crystal & symmetry & system & method & remark & result & measured \\
\hline
ordered Hf$_{0.8}$Ti$_{0.2}$Zn(110) slab & P4/mmm & 4.6 Å thick layer & DFT-r2SCAN & doubtful: the cell's symmetry or starting geometry may have kept it from a lower structure & surface energy σ 1.99 J/m2 & - \\
ordered Cs$_{0.5}$Rb$_{0.5}$NaCuP & Pm & - & DFT-PBEsol & doubtful & reciprocal of the direction-averaged inverse hole effective mass 1.917 m₀ & - \\
FeIr$_3$ & Pm$\bar{3}$m & - & TM & - & N(E) within ~0.4 eV of E$_F$ 1.084 states/eV per atom; spin polarisation of the electronic states near the Fermi level 26.45 %; largest local spin magnetic moment μ$_{spin}$ 2.916 μ_B & - \\
Mg3Ir2Ag & P4/mmm & (110) surface, 6.7 Å film & DFT-r2SCAN & - & average nearest-neighbour interatomic distance 2.658 Å; vertical distance between the film's topmost and bottommost nuclei 4.711 Å; minimum interatomic distance 2.556 Å & - \\
Tl2MnGeCl6 & R-3 & - & PET-OMat-S (machine-learned potential) & not the ground state & ΔE$_f$ -1.15 eV per atom & - \\
Ag2F5 & P-1 & - & DFT (LDA) & - & N(E) within ~0.4 eV of E$_F$ 0.258 states/eV per atom & - \\
Ta5NbW3Ru3 & Pm & neutral Ta-on-Ru antisite (site 3 of 3), 24-atom cell & DFT-PBEsol & - & N(E) within ~0.4 eV of E$_F$ 0.486 states/eV per atom & - \\
K$_2$Ag$_2$GeSe$_4$ & Fddd & - & MS0 & - & calculated band gap 1.53 eV & K2Ag2GeSe4 (orthorhombic): band gap 2.0 eV \\
Th$_2$S$_2$SeH$_2$ & - & selenium-site tellurium in a sheet, on 1 of 4 sublattice sites & HSE12 & - & conduction band minimum below the vacuum level 3.97 eV & - \\
MoNi2Si3 & R3m & - & mTASK & - & N(E) within ~0.2 eV of E$_F$ 0.420 states/eV per atom & - \\
AgIn$_2$Ga$_9$ & P4/mmm & neutral gallium vacancy (site 2 of 4), 24 atoms/cell & r²SCAN-L & - & N(E) within ~0.4 eV of E$_F$ 0.402 states/eV per atom & - \\
Y$_7$RuO$_{12}$ & P1 & pair in the close arrangement & DFT-r2SCAN & - & calculated largest gap near E$_F$ 0.791 eV; calculated HOMO-LUMO gap 0.791 eV & - \\
Au$_4$InSb$_3$O$_8$ & R$\bar{3}$m & - & DFT-r2SCAN & - & volume 16.6 Å^3/atom & - \\
Ba$_2$Cd(110) slab & I4/mmm & 11.9 Å thick layer & HISS & doubtful: it includes the strain energy of another functional's geometry & surface energy σ 0.36 J/m2 & - \\
Ag$_4$SnSb & P4/mmm & - & r²SCAN-L & doubtful: it includes the strain energy of another functional's geometry & ΔE$_f$ 0.10 eV per atom & - \\
InMnGaF$_6$ & P312 & neutral lithium interstitial, 27-atom supercell, referenced to the pure elements & DFT-r2SCAN & - & formation enthalpy -0.69 eV & - \\
Hf$_3$VSe$_6$Te$_2$ & Pm & ultrathin sheet, 2-layer & rVV10 & - & calculated band gap 0.00 eV & - \\
Pb2CdTe3 & Immm & - & DFT-r2SCAN & - & Debye temperature from elastic constants 172.7 K & - \\
LiAgCl2 & P-4m2 & Te substituting for Cl, 1 in 16 & DFT-r2SCAN & - & net spin magnetic moment per cell 1 μ_B; largest local spin magnetic moment μ$_{spin}$ 0.388 μ_B & - \\
Y5ZrSb6 & C2/m & neutral Y vacancy (site 2 of 3), 36-atom cell, from the pure elements & DFT-r2SCAN & doubtful & formation enthalpy 3.92 eV & - \\
Ru$_4$CuAl$_5$ & - & thin film exposing the (110) face, thickness ≈ 9 Å, indexed as {310} in the underlying cubic cell, Ir substituted for the outermost Ru & DFT-PBEsol & - & workfunction 4.55 eV & - \\
BaIr$_2$(001) slab & P4$_3$32 & 8.4 Å thick layer & DFT (LDA) & - & N(E) within ~0.2 eV of E$_F$ 0.695 states/eV per atom & - \\
α-rubidium azide & - & - & DFT-HSE06 & - & bulk modulus K 18 GPa & bulk modulus 24 GPa \\
Hf6Fe5Ni & C2/m & Co substituting for Fe (site 2 of 3), 1 in 10 & DFT-r2SCAN & doubtful: the cells may be in different spin or electronic states, so their differences needn't come from the stated change & unit-cell edge length a 7.723 Å; b-axis length 13.35 Å; unit-cell edge length c 4.453 Å; doped-site bond distance d$_{avg}$, averaged over the 8 nearest neighbours 2.729 Å; relative change in volume per atom 1.989 % & - \\